Computed values

[r2SCAN meta-GGA] (201) Ag₂PdPtS₄ surface in C2/m: surface energy γ = 0.50 J/m²
[r2SCAN meta-GGA] (001) ordered Ta₁.₅Nb₁.₅VIr₄Ge₄ surface in Pm: surface energy γ = 2.32 J/m²
[r2SCAN+rVV10] (100) NaLi₃CuAgSb₂ surface in Pmm2: surface energy γ = 0.60 J/m²
[r2SCAN+rVV10] (0001) Be₂(NH₃)B₄N₄F₄ surface in P3 (remark: may be polar): surface energy γ = 0.16 J/m²
[r2SCAN meta-GGA] ScGaTi2Sn2Nb2O16 in P2, (211) surface: surface energy γ = 1.26 J/m²
[r2SCAN meta-GGA] (112̄3) LiBeP surface in R3m: surface energy γ = 0.85 J/m²
[r2SCAN meta-GGA] (311) Nb₅ReNi₂B₆ surface in Amm2, spin-unpolarized: surface energy γ = 3.06 J/m²
[r2SCAN+U] Zn2Ni3O8 in P4332, (100) surface, no spin (remark: may be polar): surface energy γ = 1.49 J/m²
[r2SCAN meta-GGA] (112) PdGa₂Te₄ surface in I4/m: surface energy γ = 0.40 J/m²
[r2SCAN meta-GGA] (101) NbCuGa₂ surface in P4/mmm: surface energy γ = 1.86 J/m²
[r2SCAN meta-GGA] (101̄1) LiMoN₂ surface in P6₃/mmc: surface energy γ = 1.15 J/m²
[r2SCAN+rVV10] In2Sn in P-3m1, (10-13) surface: surface energy γ = 0.36 J/m²
[r2SCAN meta-GGA] (101̄0) Zr₄MoGe₃ surface in P3̄1m: surface energy γ = 2.05 J/m²
[r2SCAN meta-GGA] Ge3Te5S in Cc, (11-1) surface (remark: perhaps lowered by a distortion): surface energy γ = 0.11 J/m²
[r2SCAN+rVV10] (213̄0) NaCu₅S₃ surface in P6₃22: surface energy γ = 0.68 J/m²
[DFT (PBEsol)] (112) Pd₃S surface in Cmcm: surface energy γ = 1.07 J/m²
[r2SCAN meta-GGA] (110) GaAlSiO₄ surface in Pna2₁: surface energy γ = 0.71 J/m²
[r2SCAN meta-GGA] (110) Ba₂WO₅ surface in Cmc2₁ (remark: may be polar): surface energy γ = 1.51 J/m²
[r2SCAN+rVV10] (111) ordered In₀.₇₅Al₀.₂₅N surface in I4̄2m (remark: may be polar): surface energy γ = 2.35 J/m²
[r2SCAN meta-GGA] Mg4Pt7Ga6 in Im-3m, (211) surface: surface energy γ = 1.30 J/m²
[r2SCAN meta-GGA] Ca3Ta2O8 in I41/a, (112) surface: surface energy γ = 0.99 J/m²
[r2SCAN meta-GGA] (111) MgAgAl surface in Cmcm: surface energy γ = 0.99 J/m²
[r2SCAN meta-GGA] NiCu5Be7 in R3m, (0001) surface, no spin: surface energy γ = 2.01 J/m²
[r2SCAN meta-GGA] (111) LiNi₂Al surface in Fm3̄m: surface energy γ = 1.68 J/m²